Simulation summary

crystal, space group, case, method, result
Cu12AlZnBi2, No. 187, "-2.4% strain along [11-20], no Poisson relaxation", DFT-PBEsol, average nearest-neighbour interatomic distance 2.539 Å; shortest Al nearest-neighbour distance 2.607 Å; maximum distance from Al to its first-shell neighbors 2.744 Å
GeSi2C3, No. 156, lattice fixed to that of SnSi2C3, DFT-PBE, average nearest-neighbour interatomic distance 1.980 Å; mean distance d_avg of the 4 nearest atoms from the Ge site 2.044 Å
Li2ZrMoO6, No. 146, +3% shear deformation between [11-20] and [0001], DFT-PBE, average nearest-neighbour interatomic distance 1.936 Å; shortest Li nearest-neighbour distance 1.999 Å; maximum distance from Li to its first-shell neighbors 2.211 Å
Pb3CdSe4, No. 12, "+3% equibiaxial strain in (100), other strain components zero", DFT (r2SCAN), average nearest-neighbour interatomic distance 2.962 Å; shortest Se nearest-neighbour distance 2.897 Å; maximum distance from Se to its first-shell neighbors 3.385 Å
niobium diselenide, -, sheet, DFT-PBE, average nearest-neighbour interatomic distance 2.615 Å; thickness between the outermost atoms 3.356 Å; a 3.475 Å; mean distance d_avg of the 3 nearest atoms from the Se site 2.615 Å
HfZr2TiO8, No. 10, "+2% equibiaxial strain in (001), other strain components zero", DFT (r2SCAN), average nearest-neighbour interatomic distance 2.064 Å; shortest Hf nearest-neighbour distance 2.105 Å; maximum distance from Hf to its first-shell neighbors 2.121 Å
Cd2PCl, No. 160, "+2.4% equibiaxial strain in (0001), other strain components zero", DFT-PBEsol, average nearest-neighbour interatomic distance 2.552 Å; shortest Cl nearest-neighbour distance 2.779 Å; maximum distance from Cl to its first-shell neighbors 3.082 Å
RuCoSi2, P21, +2.4% shear strain between [010] and [100], DFT-PBEsol, average nearest-neighbour interatomic distance 2.323 Å; shortest Co nearest-neighbour distance 2.298 Å; maximum distance from Co to its first-shell neighbors 2.862 Å